Compound; Space group; Case; Method; Remark; M_tot per cell [Bohr magnetons]; Largest on-site spin moment [Bohr magnetons]
InGaAs2; R3; neutral As vacancy (site 1 of 4), 32-atom cell; PBEsol+D3(BJ); doubtful: the moment doesn't fit the electron count, so bands are partly filled on this k-mesh; 0.542; 0.065